First-principles data

## CoNiGe4 (No. 166)
DFT-r2SCAN results
density of states within about 0.2 eV of the Fermi level: 0.287 states/eV per atom